Simulation summary

Compound; Method; Remark; Result
an O vacancy holding one H in amorphous In-Zn oxide (In:Zn = 5:1); r²SCAN; "a learned potential made the glass; not checked against measurements; the RPA puts such levels lower in energy; some of its traps are shallow in r2SCAN, and may ionise in a larger cell; leaves out sites that trap nothing; at some sites another trap is over 1 eV lower"; "standard deviation over sites of the Fermi level at which charge states +1 and -1 have equal formation energy 0.26 eV; σ of ε(+1/-1) over sites, after any downhill hop at each charge 0.21 eV"
missing oxygen atom in amorphous Al-Sn-Zn oxide with Al, Sn and Zn in the atomic ratio 1:2:4; r²SCAN; "a learned potential made the glass; not checked against measurements; the RPA puts such levels lower in energy"; "standard deviation over sites of the Fermi level at which charge states +2 and 0 have equal formation energy 0.31 eV; σ of ε(+2/0) over sites, after any downhill hop at each charge 0.26 eV; site-to-site spread (SD) of the +2/0 CTL, both charge states held at one site 0.33 eV"
missing oxygen atom in amorphous In-Ga-Zn oxide with In, Ga and Zn in the atomic ratio 1:2:1; r²SCAN; "a learned potential made the glass; not checked against measurements; the RPA puts such levels lower in energy"; "standard deviation over sites of the Fermi level at which charge states +2 and 0 have equal formation energy 0.40 eV; σ of ε(+2/0) over sites, after any downhill hop at each charge 0.28 eV"
interstitial O in amorphous In-Ga oxide (In:Ga = 3:1); r²SCAN; "a learned potential made the glass; not checked against measurements, and a related check on crystals missed"; standard deviation over sites of the Fermi level at which charge states 0 and -2 have equal formation energy 0.12 eV
nitrogen substituting for oxygen in amorphous indium gallium oxide with In:Ga = 1:5; DD-PBE0; "a learned potential made the glass; not checked against measurements, and a related check on crystals missed; a single hole may be bound too weakly"; "standard deviation over sites of the Fermi level at which charge states +1 and 0 have equal formation energy 0.45 eV; standard deviation over sites of the Fermi level at which charge states 0 and -1 have equal formation energy 0.45 eV; width (standard deviation) of the distribution over sites of VBM-referenced (+1/0) transition levels 0.42 eV; width (standard deviation) of the distribution over sites of VBM-referenced (0/-1) transition levels 0.42 eV"
Cl_O defect in a-In-Ga-Zn-O with a cation ratio of In:Ga:Zn = 4:2:3; r²SCAN; "a learned potential made the glass; not checked against measurements; some of its traps are shallow in r2SCAN, and may ionise in a larger cell"; standard deviation over sites of the Fermi level at which charge states +1 and -1 have equal formation energy 0.15 eV
oxygen vacancy in amorphous In–Sn–O (In:Sn = 9:1); HSE; "a learned potential made the glass; not checked against measurements; the RPA puts such levels lower in energy; some of its traps are shallow in r2SCAN, and may ionise in a larger cell; leaves out sites that trap nothing; at some sites another trap is over 1 eV lower"; "standard deviation over sites of the Fermi level at which charge states +2 and 0 have equal formation energy 0.49 eV; σ of ε(+2/0) over sites, after any downhill hop at each charge 0.44 eV; site-to-site spread (SD) of the +2/0 CTL, both charge states held at one site 0.45 eV"
interstitially incorporated H in amorphous In–Ga–Sn–Zn–O (atomic ratio In:Ga:Sn:Zn = 2:1:1:2); HISS; "a learned potential made the glass; not checked against measurements; some of its traps are shallow in r2SCAN, and may ionise in a larger cell"; "standard deviation over sites of the Fermi level at which charge states +1 and -1 have equal formation energy 0.22 eV; σ of ε(+1/-1) over sites, after any downhill hop at each charge 0.24 eV"